Simulation summary

Np2Se5 (P42/nmc), (001) surface, 5.2 Å film
functional: optB86b-vdW+SOC
N(E) within ~0.2 eV of EF: 1.838 states/eV per atom
maximum magnitude of the site-projected orbital moment: 3.213 Bohr magnetons